[r²SCAN-D4//ωB97X-D3(BJ)] gaseous ClNO, name: nitrosyl chloride (remark: not checked against measurements): IP_vert = 11.31 eV, AIE (cation is a loosely bound fragment complex) = 10.82 eV, vertical EA = 1.14 eV, adiabatic electron affinity (AEA) with the anion as a loose complex of fragments = 2.02 eV, anion vertical detachment energy (anion consists of loosely bound fragments) = 3.13 eV
[r²SCAN+rVV10] hydroxylated monoclinic HfO2(-111), with 2.3 terminal OH and 2.3 bridging OH per nm², reaction O-H* + MoO2Cl2 → O-MoO2Cl* + HCl (first ligand exchange), 1.31 nm² cell (remark: the saddle covers only part of the step): zero-point vibrational energy (ZPVE) correction to the barrier height, measured from the adsorbed state = -0.01 eV, ΔZPE of the transition state relative to the separated reactants = 0.03 eV
[r²SCAN] α-AlF3 (space group R-3c), interstitial C (remark: the guest may have taken a host atom's site): shortest C–F bond length, q = +4 = 1.32 Å
[HSE06 ΔSCF] SiO2/GaN stack with interfaces on the polar GaN faces, Si atom (bonded to 4 O at 1.59 to 1.83 Å; 3.2 Å from the defect's centre; 3.9 Å into the amorphous SiO2 from the interface at the Ga face (0001) of GaN) at an O vacancy (charge +2; 3.6 Å into the amorphous SiO2 from the interface at the Ga face (0001) of GaN) in a stack (remark: atoms' shifts narrowly missed their lab check; one small model of the interface; atoms move off their sites; the frozen core made Si's shifts 12% too large in test molecules): Si 2p core-electron binding energy shift (ΔCEBE), zeroed at the interior average of the amorphous SiO2 film without the defect = 2.14 eV
[r²SCAN+rVV10 with HSE06 band edges] rhombohedral MoS2, Ni_{Mo} center, dopant-favourable growth limit, (Δμ_Ni, Δμ_Mo) = (-0.71, -2.27) eV with respect to the elements (remark: not checked against measurements): defect formation energy of the +1 charge state for EF at the valence band edge = 3.08 eV, defect formation energy of the 0 charge state for EF at the valence band edge = 3.11 eV, defect formation energy of the -1 charge state for EF at the valence band edge = 3.69 eV, defect formation energy of the -2 charge state for EF at the valence band edge = 4.91 eV, defect formation energy E^f for a mid-gap Fermi level = 2.98 eV
[r²SCAN] indium gallium oxide (amorphous, 3 In per 1 Ga), O atom (bonded to 2 In and 1 Ga at 1.85 to 2.25 Å), defect-free quenched configuration #3 (remark: such values missed their lab check; a learned potential made the glass; the sign means little, as η is near 1): C_Q (e²qQ/h) of ¹⁷O = -3.26 MHz, quadrupolar asymmetry parameter ηQ = 0.91
[scalar-relativistic CCSD(T)] an isolated pair of neutral C and N atoms, lowest electronic state found, relative to the separate atoms (remark: not checked against measurements): potential energy of interaction with the atoms 0.6 Å apart = 68.35 eV, potential energy of interaction with the atoms 0.7 Å apart = 30.91 eV, potential energy of interaction with the atoms 0.8 Å apart = 10.49 eV, potential energy of interaction with the atoms 0.9 Å apart = -0.097 eV, potential energy of interaction with the atoms 1 Å apart = -5.161 eV
[PBEsol ΔSCF on r²SCAN+rVV10 geometries] clean Rh(111) surface, C atom (in C2H5Zn; bonded to 3 H and C) of the adsorbed product of the step ZnEt2 → ZnEt* + Et*, adsorbed at a surface density of 1.01 × 10¹⁴ per cm² (remark: not checked against measurements; the product may have lower forms): C 1s binding energy shift relative to C bonded to 3 H and C in gas-phase diethylzinc, after adding the work function of the adsorbate-free surface = -1.18 eV
[ωB97M-V//r²SCAN+rVV10] Si(100) (2×1) reconstructed surface with every dimer atom capped by one H, acetylacetone (enol) adsorbed, lateral cell area: 1.18 nm² (remark: not checked against measurements): molecular adsorption energy (negative if bound) = -0.54 eV
[RPBE//rev-vdW-DF2] surface reaction CH2C(a) → CHC(a) + H(a) on the Si termination of hexagonal MoSi2(10-11): barrier height from the adsorbed reactant to the transition state = 1.57 eV
[CCSD(T)//ωB97X-D3(BJ)] gas-phase dissociative electron attachment e⁻ + In(NMe2) → In⁻ + NMe2 (remark: not checked against measurements; an atom's spin-orbit lowering may be too small): thermodynamic energy threshold E_thr at 0 K = 2.23 eV
[rev-vdW-DF2] As in place of one Si atom 5.1 Å below the Si/Ti-terminated Ti5Si3(0001) surface (remark: this method missed its lab check on pure metals): substitutional impurity formation energy (μ_As set by gaseous AsH3 minus 3/2 H2, μ_Si by bulk solid Si) = -1.27 eV